DFT results

Calculations on Ta3Mo3Al2C4 (tantalum molybdenum aluminum carbide) (P3m1, #156) with PET-MAD-S 1.6 (machine-learned potential) yield a formation enthalpy of -0.30 eV per atom. Calculations on Cu2MnSiSe4 (I-42m, #121) (+1.6% biaxial strain parallel to (001), zero out-of-plane strain) with hybrid DFT (HSE06) yield an average nearest-neighbor distance ⟨d_NN⟩ of 2.386 angstrom, a d_min(Se–first shell) of 2.308 angstrom and a longest Se–neighbour distance in the first coordination sphere of 2.618 angstrom. With HSEsol, we obtain for the Mg-Pd-Al compound Mg2Pd2Al (Immm, #71) a frequency of the lowest Γ-point optical mode (negative values denote imaginary frequencies) of 77.04 1/cm. Calculations on Ge2Sn2S3Se (R3m) with DFT-PBEsol (remark: without LO-TO splitting) yield an ω_max(Γ) of 244 1/cm. With DFT-PBEsol, we obtain for GaAl4Sb3As2 (R3m, #160) a formation enthalpy of -0.19 eV per atom. With hybrid DFT (HSE06), we obtain for PbO2 (Fm-3m) a formation enthalpy of -0.58 eV per atom. In experiments on PbO2 (plattnerite, P42/mnm), the formation enthalpy is -277.4 kJ/mol (298.15 K). With DFT-PBEsol, we obtain for TlSbF6 (R-3, #148) a formation enthalpy of -2.25 eV per atom. With BLYP, we obtain for the Ta-Ru-Ir-Co compound TaRuIrCo (Pmmm, #47) (remark: doubtful: it includes the strain energy of another functional's geometry) a formation enthalpy of -0.35 eV per atom. With rVV10, we obtain for NbS2 (niobium sulfide) (P6_3/mmc, #194) an electronic density of states near the Fermi level (within about 0.4 eV) of 0.624 states/eV per atom. Calculations on LiGaGe (lithium gallium germanide) (F-43m, #216) with DFT (LDA) yield an electronic density of states near the Fermi level (within about 0.2 eV) of 0.030 states/eV per atom. Calculations on TlAsTe2 (R3m, #160) with LAK (remark: doubtful: it includes the strain energy of another functional's geometry) yield a formation enthalpy of 0.00 eV per atom. With HSE12, we obtain for Mg4Pt2SnGe (P-6m2) an electronic density of states near the Fermi level (within about 0.2 eV) of 0.139 states/eV per atom. With GAM, we obtain for CsCl-type YAl a cell volume per atom of 22.2 Å3/atom. With r2SCAN+SOC, we obtain for InAl5Sb6 (indium aluminum antimonide) (P3m1, #156) a formation enthalpy of -0.25 eV per atom. Calculations on Ga3TeSe2 (Cm, #8) ((001) in-plane biaxial strain of +0.5%) with DFT (LDA) yield a computed electronic band gap of 0.57 eV. With MACE-MPA-0 (machine-learned potential), we obtain for Ag5Sn2 (P4/mmm) a cell volume per atom of 21.2 Å3/atom.